Calculated properties

KCrV2O7 (P2/c) by r²SCAN+U -> computed derivative of the smallest direct gap with respect to ln V 0.93 eV, d ln M/d ln V 0.09, incompressibility K 59.4 GPa
Ag2FeAlO4 (P-3m1) by r²SCAN+U -> computed derivative of the smallest direct gap with respect to ln V -0.27 eV, d ln M/d ln V 0.07, incompressibility K 156 GPa
Ca2Pd3O8 (C2/m) by r²SCAN -> computed derivative of the smallest direct gap with respect to ln V -1.05 eV, incompressibility K 127 GPa
TlNdMo2O8 (P4/nnc) by r²SCAN (remark: 4f levels left out) -> computed derivative of the smallest direct gap with respect to ln V 6.40 eV, incompressibility K 51.6 GPa
C6H5FN2O4 (Pc) by r²SCAN+rVV10 -> computed derivative of the smallest direct gap with respect to ln V 0.02 eV, incompressibility K 7.9 GPa
YBi3O6 (R-3) by r²SCAN -> computed derivative of the smallest direct gap with respect to ln V 2.02 eV, incompressibility K 53.5 GPa
AgNiSbS3 (P212121) by r²SCAN -> computed derivative of the smallest direct gap with respect to ln V 0.83 eV, incompressibility K 28.8 GPa
CdCN3H6I3 (Cc) by r²SCAN+rVV10 -> computed derivative of the smallest direct gap with respect to ln V 0.05 eV, incompressibility K 11.1 GPa
C3H9ClN2O2 (P21) by r²SCAN+rVV10 -> computed derivative of the smallest direct gap with respect to ln V 0.28 eV, incompressibility K 18.3 GPa
Ba2Fe2O5 (P4/mmm) by r²SCAN+U -> computed derivative of the smallest direct gap with respect to ln V -1.37 eV, d ln M/d ln V 0.12, incompressibility K 125 GPa
CsFeBP2O8(OH) (P21/c) by r²SCAN+U -> computed derivative of the smallest direct gap with respect to ln V -1.96 eV, d ln M/d ln V 0.00, incompressibility K 35.5 GPa
LaAuS2 (Pbcm) by r²SCAN -> computed derivative of the smallest direct gap with respect to ln V 5.80 eV, incompressibility K 49.6 GPa
Cr2NbV3(PO4)6 (P1) by r²SCAN+U -> computed derivative of the smallest direct gap with respect to ln V 7.52 eV, d ln M/d ln V 0.17, incompressibility K 133 GPa
LaCrN3 (C2/c) by r²SCAN -> computed derivative of the smallest direct gap with respect to ln V 0.16 eV, incompressibility K 106 GPa
C12H12CuN10O6 (P-1) by r²SCAN+rVV10 -> computed derivative of the smallest direct gap with respect to ln V 0.64 eV, incompressibility K 16.5 GPa
6H-perovskite Ba3LaRu2O9 by r²SCAN -> computed derivative of the smallest direct gap with respect to ln V 2.44 eV, d ln M/d ln V 0.14, incompressibility K 116 GPa